First-principles data

Within DFT (r2SCAN), a Ga atom (with a share of the trapped electrons; neighbours O at 1.84, 1.84 and 1.95 Å; nearest metal In at 2.68 Å; 1.63 Å from the defect) at an O vacancy (charge 0; the missing O was bonded to 1 In and 2 Ga; nearest metals In at 1.6 Å, Ga at 1.6 Å, Ga at 2.5 Å, Ga at 3.3 Å and Ga at 3.6 Å) in a-InGaZnO4 (low density, 4.75 g/cc) (remark: not checked against measurements; a learned potential made the glass; includes a lasting rearrangement of the glass; with the core hole its sign may differ) is found to have an initial-state Ga 1s binding-energy shift (relative to its element's mean in the defect-free film) of -0.26 eV and an initial-state Ga 1s binding-energy shift (relative to the same atom without the defect) of -0.19 eV.